Computed values

crystal; case; functional; remark; result
gaseous Rh(Me-amd); name: (N,N'-dimethylacetamidinato)rhodium; CCSD(T)//ωB97X-D3(BJ); "not checked against measurements; a ground state's spin is unsure; spin-contaminated"; "vertical ionization energy 6.41 eV; adiabatic ionization energy 6.24 eV; adiabatic electron affinity 0.37 eV"
gaseous InCp3; name: tris(cyclopentadienyl)indium; r²SCAN-D4//ωB97X-D3(BJ); not checked against measurements; "vertical ionization energy 7.47 eV; adiabatic ionization energy 7.28 eV; adiabatic electron affinity (the anion is rearranged) 1.47 eV; anion vertical detachment energy (the anion is rearranged) 2.06 eV"
gaseous LaCl2(OEt); name: dichloro(ethoxo)lanthanum; r²SCAN-D4//ωB97X-D3(BJ); not checked against measurements; "vertical ionization energy 9.34 eV; adiabatic ionization energy 8.92 eV; vertical electron affinity 1.00 eV; adiabatic electron affinity 1.06 eV; anion vertical detachment energy 1.18 eV"
gaseous Cr(CO)4(SMe2); name: tetracarbonyl(dimethyl sulfide)chromium; B2GP-PLYP-D3(BJ)//ωB97X-D3(BJ); "not checked against measurements; the double hybrid and the other functionals disagree"; vertical ionization energy 8.19 eV